* CaYNiH5 [Imm2]: r2SCAN meta-GGA mean atomic volume 10 Å3/atom
* Y4CS3 [I4/mmm]: r2SCAN meta-GGA mean atomic volume 20 Å3/atom
* Nd2SbTe3 [P21/m]: r²SCAN+rVV10 mean atomic volume 30 Å3/atom
* ThPd2Si2 [I4/mmm]: r2SCAN meta-GGA mean atomic volume 18 Å3/atom